Computed values

tetragonal CaAgPtGe₂ [I-4m2] by MS-PBEl (remark: doubtful: it includes the strain energy of another functional's geometry) → E_form -0.5 eV atom⁻¹
tetragonal LuScSi [I4/mmm] by MACE-MPA-0 (machine-learned potential) → polycrystalline shear modulus in the Voigt-Reuss-Hill approximation 48.62 GPa, aggregate Young's modulus Y (VRH) 119.8 GPa, C11 121.0 GPa, C12 59.18 GPa, C13 35.97 GPa, C33 166.6 GPa
rhombohedral Bi₄Se₃ [R-3m] by r2SCAN+D3(BJ) → D_calc 8.256 g cm⁻³, mean nearest-neighbour distance 2.940 Å, length of lattice vector a 4.260 Å, average distance from the Bi site to its first coordination shell 2.989 Å
Ti2SiC [P4/mmm], +0.5% uniaxial strain along [100] by SevenNet-l3i5 (machine-learned potential) → strain energy Es 0.140 meV/atom, σ (uniaxial, tension positive) 0.646 GPa
Rb2K2OBr2 [I4/mmm] by BLYP+D3 → polycrystalline shear modulus in the Voigt-Reuss-Hill approximation 9.69 GPa, aggregate Young's modulus Y (VRH) 24.65 GPa, C11 36.04 GPa, C12 10.64 GPa, C13 8.88 GPa
trigonal H₂As₂ZrO₆ [P-3m1], in the unit cell of H₂P₂ZrO₆ by r2SCAN+D3(BJ) → frequency of the lowest Γ-point optical mode (negative values denote imaginary frequencies) -147.7 cm-1
trigonal MgCdZnSe₃ [P3m1] by SCAN → electron effective mass 0.13 mₑ
KMg4Sb3 [R-3m] by DFT-PBEsol (remark: doubtful) → direction-averaged optical dielectric constant 9.178, long-wavelength index of refraction (isotropic average) 3.029
1T-NbSe₂ [P-3m1] by HSE06+D3(BJ) → mean density of states in a window of roughly ±0.4 eV centred on EF 0.432 states/eV per atom
monoclinic Ba₂SrWO₆ [C2/m] by DFT-PBEsol (remark: without LO-TO splitting) → maximum zone-center phonon frequency (no LO-TO splitting) 797 cm-1
tetragonal Y₂NiGa [P4/mmm] by DFT-r2SCAN → E_form -0.5 eV atom⁻¹
cubic CaMgZnAl [F-43m], pressure: 3 GPa by DFT (LDA) → atomic volume 19 A^3/atom
hexagonal CaNi₂Ga [P6₃/mmc] by DFT-r2SCAN → mean density of states in a window of roughly ±0.2 eV centred on EF 0.571 states/eV per atom
tetragonal La₂AlCd [P4/mmm] by DFT-r2SCAN → calculated electronic band gap 0.0 eV
rhombohedral BaCO₃ [R3m], (0001)-plane biaxial strain: +0.5% by DFT-HSE06 → length of lattice vector a 5.362 Å, lattice constant c 9.223 Å, D_calc 4.280 g cm⁻³, mean nearest-neighbour distance 1.577 Å, shortest center-to-vertex distance in the Ba coordination polyhedron 2.735 Å, longest Ba–X distance (X = first-shell neighbor) 2.882 Å; vs experiment: unstrained BaCO3 (Pnma): density = 4.3 g/cm³ (synthetic)
rhombohedral RbScTe₂ [R-3m] by DFT (LDA) → E_form -1.3 eV atom⁻¹
monoclinic ordered MoGe₀.₅Si₁.₅ [Cm] by r2SCAN+SOC → atomic volume 14 A^3/atom
alpha-AgGaO2 [R-3m], +2% uniaxial strain along [11-20], other dimensions held by DD-r2SCANH → calculated electronic band gap 2.4 eV; vs experiment: unstrained AgGaO2 (α, delafossite, R-3m): band gap = 2.38 eV
triclinic HgGaAlTeSe₃ [P1] by DFT-PBEsol → hole conductivity effective mass (directional harmonic mean) 0.259 mₑ, polycrystalline shear modulus in the Voigt-Reuss-Hill approximation 18.99 GPa, aggregate Young's modulus Y (VRH) 48.15 GPa, largest normal-mode wavenumber at the simulation cell's Brillouin-zone center 357.9 cm-1, energy of mixing ΔE_mix (reference states: HgGaAlTe₄ and HgGaAlSe₄, both in space group I-4) 6.784 meV/atom, Poisson's ratio from the Hill-averaged bulk and shear moduli 0.268
cubic MgTiF₆ [Fm-3m], in the unit cell of MgZrF₆ by DFT-r2SCAN (remark: without LO-TO splitting) → maximum zone-center phonon frequency (no LO-TO splitting) 597 cm-1
triclinic CuC₂NH₂I [P-1] by PBEsol+D3 (remark: doubtful) → electron effective mass 1.84 mₑ
orthorhombic Ta₃Nb₃MoW₂Mn₃ [Imm2] by DFT-r2SCAN → calculated electronic band gap 0.0 eV
monoclinic InAl₂GaBAs₅ [Cm], +3% biaxial strain in (001), no Poisson relaxation by DFT-HSE06 → calculated direct band gap 1.196 eV, strain energy Es 20.56 meV/atom, average in-plane normal stress (+ tensile, − compressive) 4.730 GPa
rhombohedral Bi₄S₃ [R-3m] by rVV10 → frequency of the lowest Γ-point optical mode (negative values denote imaginary frequencies) 15.65 cm-1